When TiNb2CN2 in Imm2 is calculated with PET-MAD-S 1.6 (machine-learned potential), the E<sub>form</sub> is -1.3 eV atom⁻¹.
When a 2D form of ordered GeTe<sub>0.75</sub>Se<sub>0.25</sub> is calculated with HSEsol, the electron affinity χ is 3.3 eV.
We ran r2SCAN on MgCdSn2Si4O12 in C2 and found that its mean Cd–neighbor distance (6 nearest neighbors) is 2.292 Å and its mean Mg–neighbor distance (6 nearest neighbors) is 2.151 Å.
We ran r2SCAN on the (110) surface of YPtSb in F-43m (4.6 Å film) and found that its electron affinity χ is 3.2 eV.